Simulation summary

Crystal & Symmetry & Method & Remark & net magnetic moment μ [μB/atom] \\
\hline
CrOCl & Pmmn & r²SCAN+U+rVV10 & the magnetic order is undecided & 1.00 \\
CrPaF7 & Imma & r²SCAN+U & the magnetic order is undecided & 0.00 \\
mercury hafnium fluoride (HgHfF$_{6}$) & P$\bar{6}$, hexagonal & r²SCAN+rVV10 & - & 0.00 \\
(C$_{6}$O$_{2}$Cl$_{4}$)(Cl$_{2}$) & C2/m, monoclinic & r²SCAN+D4 & - & 0.00 \\
Sc$_{2}$Ir intermetallic & Fd$\bar{3}$m, cubic & r²SCAN & - & 0.00 \\
ThSbS & Pnma & r²SCAN & - & 0.00 \\
Ba$_{3}$Cu$_{2}$S$_{2}$F$_{4}$ & Fmmm, orthorhombic & r²SCAN & - & 0.00 \\
CrO(OH) & R3m & r²SCAN+U+rVV10 & - & 0.00 \\
beta-chromium(III) arsenate & - & r²SCAN+U & the magnetic order is undecided & 0.50 \\
scandium gold silicide (ScAuSi) & P$\bar{6}$m2, hexagonal & r²SCAN+rVV10 & - & 0.00 \\
cesium chromium fluoride (CsCr$_{2}$F$_{11}$) & I222, orthorhombic & r²SCAN+U & - & 0.00 \\
NaScSi2O6 & Pbcn & r²SCAN & - & 0.00 \\
beta-titanium(III) chloride & P6$_{3}$/mcm, hexagonal & HSE06+D3 & - & 0.00 \\
SrAlBO$_{4}$ & Cc, monoclinic & GGA-PBE & - & 0.00 \\
scandium titanium iron silicide (ScTiFeSi$_{2}$) & C2/m, monoclinic & r²SCAN & - & 0.00 \\
VCo2Ga5 & P42/m & r²SCAN & - & 0.00 \\
Li2Mn3F12 & R-3 & r²SCAN+U & the magnetic order is undecided & 0.65 \\
CuAsF$_{6}$ (copper(I) hexafluoroarsenate) & R$\bar{3}$m, rhombohedral & r²SCAN & - & 0.00 \\
LiMn2SbTe & P4mm & r²SCAN & - & 0.00 \\
Li4Sb2S7 & C2 & r²SCAN & - & 0.00 \\
CuPt5O8 & P-4m2 & r²SCAN & the magnetic order is undecided & 0.06 \\
cesium niobium antimonide (CsNb$_{3}$Sb$_{5}$) & P6/mmm, hexagonal & GGA-PBE & - & 0.00 \\
BaScSb & P4/nmm & r²SCAN & - & 0.65 \\
C$_{7}$H$_{5}$N$_{3}$S$_{2}$ & P1, triclinic & r²SCAN & - & 0.00 \\